[DFT-HSE06] orthorhombic PdAgO2 (palladium silver oxide) [Pmmm], biaxial ε∥ = +2%, (001) plane: lowest Γ-point phonon frequency excluding acoustic modes (imaginary reported as negative) = 124.3 cm-1